formula & space group & functional & B$_{0}$ [GPa] \\
\hline
ordered CdS$_{0.2}$Se$_{0.2}$Te$_{0.6}$ & R3m & Stillinger-Weber (force field) & 48 \\
ordered YAs$_{0.25}$Sb$_{0.75}$ & Cmmm & PET-MAD-S 1.6 (machine-learned potential) & 63 \\